Fe$_5$Nb$_2$O$_{12}$ [R3]; r²SCAN+rVV10; volume: 11 Å³ per atom
Tl$_2$SnSb$_2$Te$_6$ [P$\bar{3}$]; r²SCAN+rVV10; shear modulus: 10 GPa; Young's modulus: 27 GPa
LiNiFeF6 [P42nm]; DFT (PBE); net magnetic moment: 0.3 μB per atom
Tl10Cu2O7 [C2/m]; a learned potential, which relaxed it where DFT didn't; volume, as a learned potential alone relaxes it: 25.17 Å³ per atom; formation energy, as a learned potential alone relaxes it: -0.534 eV per atom; energy above rivals, as a learned potential alone relaxes it: 92 meV per atom
BaLaNiRuO6 [R3]; r²SCAN+U; density: 7.02 g/cm³; energy above competing phases: 9 meV/atom
Rb$_2$CuVS$_4$ [F222]; r²SCAN+rVV10; formation energy: -1.2 eV per atom
Hg2AuTe2Cl [C2]; r²SCAN+rVV10; density: 7.30 g/cm³; cohesive energy: 2.19 eV/atom
AuO [C2/m]; hybrid DFT (HSE06); calculated band gap: 0.7 eV
Pb$_3$ZrTi$_2$O$_9$ [Pmm2]; hybrid DFT (HSE06); calculated least direct gap: 3.62 eV
Rb$_3$CuAu$_2$Bi$_2$ [C2/m]; r²SCAN+rVV10; density: 7.28 g/cm³; cohesive energy: 2.74 eV/atom
LiCrS2 [P-3m1]; DFT (PBE); largest atomic moment: 2.54 μB; magnetisation: 0.00 T; lead of parallel spins over the best other order: -42 meV per magnetic atom [experiment: ordered moment = 2.26 μB (for Cr, powder neutron diffraction)]
TcCl$_3$ [R$\bar{3}$c]; DFT (r2SCAN); density: 4.03 g/cm³; energy above competing phases: 86 meV/atom; cohesive energy: 3.39 eV/atom; states at Fermi level: 0.22 per eV per atom
1T-PtSe$_2$ [P$\bar{3}$m1]; rev-vdW-DF2; density: 9.49 g/cm³; energy above competing phases: -91 meV/atom; states at Fermi level: 0.25 per eV per atom [experiment: density = 9.53 g/cm³]
CsTlPb$_2$F$_6$ [Pmc2$_1$]; r²SCAN+rVV10; volume: 20 Å³ per atom
Mn2VF6 [P42/mnm]; r²SCAN+U+rVV10; largest altermagnetic splitting: 0.04 eV; mean altermagnetic splitting: 0.009 eV; lead of the best altermagnetic order over the best other: 3.9 meV per magnetic atom
EuYbPCl [P$\bar{3}$m1]; DFT (r2SCAN); volume: 26 Å³ per atom
La2NiCu3 [Pmm2]; DFT (r2SCAN); shear modulus: 12 GPa; Young's modulus: 35 GPa
Sc$_3$CoAl$_3$Si$_2$ [P$\bar{6}$2m]; DFT (PBE); volume: 17 Å³ per atom
Sr2FeTcO6 [I4/m]; r²SCAN+U; density: 5.82 g/cm³; states at Fermi level: 0.30 per eV per atom
α-quartz-type AlPO$_4$; PET-MAD corrected by r²SCAN, by classical dynamics at 300 K; linear thermal expansion at 300 K in dynamics under a potential corrected by DFT: 16.0 10⁻⁶/K
YMnPt [P6$_3$/mmc]; DFT (r2SCAN); density: 9.14 g/cm³; energy above competing phases: 133 meV/atom; cohesive energy: 5.12 eV/atom; states at Fermi level: 0.56 per eV per atom
YCuS$_2$ [Pnma]; r²SCAN+rVV10; density: 4.39 g/cm³; energy above competing phases: 19 meV/atom; cohesive energy: 5.27 eV/atom
Rb3K5Be8O12 [Pm], compare: mixture; DFT (PBEsol); band gap in PBEsol: 2.37 eV
Te2SO7 [Pmn21]; r²SCAN+rVV10; lowest optical vibration at Γ: 58 cm⁻¹; highest vibration at Γ, with the longitudinal shift: 1228 cm⁻¹